formula & space group & case & experiment & theory & remark & result \\
\hline
cubic RbO4Cl & F-43m & (001) in-plane biaxial strain of +2.4% & - & DFT (PBE) & - & mean electron effective mass 0.59 electron masses \\
hexagonal NaNbS2 & P63/mmc & - & - & PET-OMAD-S (machine-learned potential) & - & bulk modulus 79 GPa \\
tetragonal ZrSiO4 & P-4m2 & in the unit cell of ZrTiO4 & unstrained ZrSiO4 (amorphous): band gap 6.0 eV & HSE06 hybrid DFT & - & theoretical band gap 2.6 eV \\
hexagonal GaN & P-6m2 & - & - & MACE-MPA-0 (machine-learned potential) & - & energy relative to the wurtzite structure 815.8 meV/atom \\
monoclinic PdAs2 & C2/c & - & - & PET-OMat-S (machine-learned potential) & - & formation energy -0.3 eV per atom \\
monoclinic Hf3TiNb2N6 & C2/m & ε_[001] = +1.5%, uniaxial & - & DFT (PBEsol) & - & density of states within about 0.4 eV of the Fermi level 0.361 states/eV per atom \\
orthorhombic HfZrO4 & Cmmm & - & - & DFT-LDA & without LO-TO splitting & highest zone-center phonon frequency 802 cm⁻¹ \\
MoSe2 & - & sheet, in the unit cell of MoS2 & - & HSE06 hybrid DFT & - & theoretical band gap 1.9 eV \\
tetragonal Cs2FBr & P4/mbm & - & - & HSE06@PBE & - & theoretical smallest direct gap 5.257 eV \\
tetragonal SnPb4Se5 & I-4m2 & in the unit cell of ZnPb4Se5 & - & r2SCAN meta-GGA & - & density of states within about 0.2 eV of the Fermi level 0.149 states/eV per atom \\
monoclinic Ni3Al4 & C2/m & ε_[010] = -2%, uniaxial & - & MEAM (force field) & doubtful: it relaxed to a cell whose proportions differ from the given one's by over 8% & energy relative to the unstrained cell 1.998 meV/atom; uniaxial stress, positive in tension -2.202 GPa \\
L12 Ni3Si & - & - & - & DFT-LDA & - & mean Fermi velocity 1.666 10⁵ m/s \\